DFT results

MACE-MPA-0+D3(BJ) (machine-learned potential) run on monoclinic AlIn₅N₄P₂ in Cm, +2.4% uniaxial strain along [100] finished: mean atomic volume = 17 Å3/atom